At the r2SCAN level, Ba2NO3Ta in No. 71 shows an EFG tensor eigenvalue Vzz for Ba of -5.37 ×10²¹ V/m², an asymmetry parameter η of the Ba EFG tensor of 0.89, a magnitude of the Ba quadrupole coupling constant of 30.7 MHz, a highest zero-field quadrupole resonance frequency of the Ba nuclei of 17.2 MHz, an EFG tensor eigenvalue Vzz for Ta of -29.1 ×10²¹ V/m² and an asymmetry parameter η of the Ta EFG tensor of 0.81. According to r2SCAN, Pt2ScZr3 in No. 26 has an EFG tensor eigenvalue Vzz for Sc of -2.19 ×10²¹ V/m², an asymmetry parameter η of the Sc EFG tensor of 0.00, a magnitude of the Sc quadrupole coupling constant of 11.7 MHz and a highest zero-field quadrupole resonance frequency of the Sc nuclei of 2.50 MHz. At the r2SCAN+rVV10 level, C11H13NO3 in No. 2 shows an EFG tensor eigenvalue Vzz for N of -7.57 ×10²¹ V/m², an asymmetry parameter η of the N EFG tensor of 0.33, a magnitude of the N quadrupole coupling constant of 3.74 MHz and a highest zero-field quadrupole resonance frequency of the N nuclei of 3.11 MHz. According to r2SCAN, Cu6GeS8W in No. 186 has an EFG tensor eigenvalue Vzz for Ge of -0.24 ×10²¹ V/m², an asymmetry parameter η of the Ge EFG tensor of 0.00, a magnitude of the Ge quadrupole coupling constant of 1.13 MHz, a highest zero-field quadrupole resonance frequency of the Ge nuclei of 0.188 MHz, an EFG tensor eigenvalue Vzz for W of 1.96 ×10²¹ V/m² and an asymmetry parameter η of the W EFG tensor of 0.00.